DFT results

Formula & Symmetry & Theory & Mean atomic volume [Å³ per atom] \\
\hline
YZrTiNi$_{9}$ & R3m, #160 & N12 & 13 \\
Pb$_{4}$SeTe$_{3}$ & P$\bar{1}$, #2 & MACE-MPA-0 (machine-learned potential) & 34 \\
SnBiSe3 & R-3 & r2SCAN+D3(BJ) & 29 \\
ZrTaSe$_{2}$Te$_{2}$ & C2/m, #12 & rVV10 & 27 \\
CaBi$_{2}$O$_{6}$ & P$\bar{3}$1m, #162 & HSE06 & 15 \\
Hf$_{2}$Ni$_{2}$SiGe$_{3}$ & Pm, #6 & r²SCAN & 15 \\
Ir$_{6}$Pt$_{4}$NiPd & P$\bar{1}$, #2 & r2SCAN+rVV10 & 14 \\
Mn$_{2}$BrI$_{5}$ & Amm2, #38 & r2SCAN+rVV10 & 34 \\
KMnSbI$_{6}$ & P312, #149 & GGA-PBEsol & 42 \\
Pb5SSe2Te2 & Immm & GGA-PBEsol & 30 \\
CdMgO2 & P1 & MACE-MPA-0 (machine-learned potential) & 14 \\
SrCa2Ni9 & R-3m & GGA-PBEsol & 14 \\